Calculated properties

Within PBE0-D3(BJ)/SMD//B3LYP-D4, the aqueous cleavage of the Ga-O bond of Ga(OH)2(H2O)-OIn(OH)2(H2O) (a cluster model of an oxide of In, Ga, Zn or Sn, such as IGZO or ITO) by oxalic acid (3 additional explicit H₂O, etchant at 1 mol L⁻¹, path starting with binding of the new group at the metal center) (remark: this method missed its lab check; includes the metal's uptake of water; the metal may hold too few waters; forms with a further bridge, which can be much lower, were left out) is found to have a complexation free energy at 25 °C (reactant complex minus separated reactants) of -23.1 kJ mol⁻¹, a G(TS1) − G(separated reactants) for Ga–O formation at 25 °C of 32.8 kJ mol⁻¹, a Gibbs energy change at 25 °C from the separated reactants to the first intermediate (bond uncleaved, metal bearing a new group other than water) of -47.4 kJ mol⁻¹, a Gibbs free energy of TS2 (2 H transfers) relative to the separated reactants at 25 °C of -20.8 kJ mol⁻¹, a ΔG of the second intermediate vs. separated reactants (bond intact, new ligand other than H2O on the metal, 25 °C) of -16.0 kJ mol⁻¹ and a ΔG‡ for Ga-O bond cleavage via TS3 measured from the separated reactants at 25 °C of -5.8 kJ mol⁻¹.
Within LC-ωPBE-D3(BJ)/SMD//B3LYP-D4, the aqueous cleavage of the Hf-N bond of Hf(OH)3-NHHf(OH)3 (a cluster model of the oxidised surface of a nitride of Hf) by HF (3 further explicit waters, etchant at 1 mol/L, a path on which the metal first binds the new group) (remark: this method missed its lab check; includes the metal's uptake of water; the metal may hold too few waters; forms with a further bridge, which can be much lower, were left out) is found to have a complexation free energy at 25 °C (reactant complex minus separated reactants) of -160.6 kJ mol⁻¹, a G(TS1) − G(separated reactants) for Hf–F formation at 25 °C of -142.2 kJ mol⁻¹, a Gibbs free energy change from the separated reactants to the bond-intact intermediate bearing a new non-water ligand on the metal center at 25 °C of -193.3 kJ mol⁻¹ and a Gibbs free energy change from the separated reactants to the product complex at 25 °C of -253.8 kJ mol⁻¹.